First-principles data

Formula & Case & Method & Remark & Standard deviation of the whole ESR pattern from In, Ga and H hyperfine splittings [mT] & Standard deviation of the whole ESR pattern from In, Ga and H hyperfine splittings (without the nucleus that adds most) [mT] & Participation ratio of the spin (as a share of a cell of about 170 atoms) \\
\hline
non-crystalline InGaZnO$_{4}$ formed by cooling at 270 kelvin per picosecond & O vacancy holding one H (charge 0; as H on metal; the missing O was bonded to 1 In, 1 Ga and 2 Zn; nearest metals Ga at 1.9 Å, Zn at 2.4 Å, Zn at 2.5 Å, In at 2.9 Å and Ga at 3.4 Å) & LAK on r2SCAN geometries & not checked against measurements; a learned potential made the glass; this form is never the stable one in HSE06 & 680.1 & 8.2 & 0.028 \\